First-principles data

Crystal, Space group, Case, Method, Result
monoclinic Cd5ZnS2Te4, Cm, -, PBEsol, hole effective mass (harmonic mean over directions) 0.160 m_0
trigonal SnPbMg2Se2Te2, P3m1, "-3% (0001) biaxial strain, out-of-plane dimension fixed", TASK, hole effective mass (harmonic mean over directions) 0.591 m_0; median optical transition energy 5.013 eV